Simulation summary

Formula; Space group; Theory; Calculated widest gap near the Fermi level [eV]; Calculated gap between filled and empty levels [eV]
Na2MgC2O6; R-3; r2SCANh; 6.303; 6.303